DFT results

r2SCAN, an upper bound run on SrZrTeO6 (P312) finished: polar well depth = 0.0 meV atom⁻¹, ferroelectric switching barrier = 0.0 meV atom⁻¹